Simulation summary

formula & case & theory & remark & result \\
\hline
hydrogen-terminated Si(001)-2×1 surface, in-plane strain −1.5% (positive = tensile) & reaction H* + H* → H2(g) (recombinative desorption) with one atom from each of two neighbouring top atoms that aren't dimerised (SiH-H and SiH-H), surface cell area 2.29 nm² & r2SCAN+rVV10 & this method missed its lab check on barriers; a lower path may exist & ΔE‡ 2.69 eV; activation energy of the reverse reaction starting from the adsorbed products 2.56 eV \\
hydroxylated α-Al2O3(0001), with 15.3 bridging OH per nm² & reaction O-H* + O-Zr(NMe2)3* → (O)2Zr(NMe2)2* + HNMe2 (later ligand exchange; following O-H* + Zr(NMe2)4 → O-Zr(NMe2)3* + HNMe2; the grafted Zr is bonded to one O and two OH of the surface), 1.37 nm² cell & rev-vdW-DF2//r2SCAN+rVV10 & r2SCAN+rVV10 missed its lab check on barriers & ΔE‡ 0.11 eV; activation energy of the reverse reaction starting from the adsorbed products 0.28 eV; ΔE‡_overall, largest rise from any state to a subsequent one, desorption step included 0.80 eV \\